{"formula": "TiVW4", "sg": "C2/m", "xc": "r2SCAN", "on-site magnetic moment m_Ti [Bohr magnetons]": 0.17, "on-site magnetic moment m_V [Bohr magnetons]": 0.39}
{"formula": "Li2SrThCl8", "sg": "P2/m", "xc": "r2SCAN+rVV10", "atomic volume [Å3/atom]": 27.0}
{"formula": "AgInTeSe", "sg": "Cc", "xc": "HSE06", "computed bandgap [eV]": 0.92}
{"formula": "B2 ErZn", "xc": "r2SCAN", "g(E_F) [per eV per atom]": 0.85}
{"formula": "Zn2AlAsO6", "sg": "C2/c", "xc": "r2SCAN", "E_above_hull [meV atom⁻¹]": 41, "E_coh per atom [eV/atom]": 4.61, "ρ [g/cm³]": 5.39}
{"formula": "TlMnIO6", "sg": "P312", "xc": "r2SCAN", "mean Tl Bader volume [Å^3]": 31.7, "mean Mn Bader volume [Å^3]": 6.8, "mean I Bader volume [Å^3]": 8.8, "mean O Bader volume [Å^3]": 14.7}
{"formula": "Co4PdPt5", "sg": "P4/mmm", "xc": "r2SCAN", "average Bader charge of Co [e]": 0.60, "average Bader charge of Pd [e]": 0.07, "average Bader charge of Pt [e]": -0.49}
{"formula": "Sc6ZnAl3", "sg": "P21/m", "xc": "r2SCAN", "Sc 3d electron count per atom (filled states)": 1.9, "occupied Sc 3d band center relative to the Fermi level [eV]": -1.34, "Zn 3d electron count per atom (filled states)": 9.9, "occupied Zn 3d band center relative to the Fermi level [eV]": -7.21, "Al 3p electron count per atom (filled states)": 2.6, "occupied Al 3p band center relative to the Fermi level [eV]": -2.21}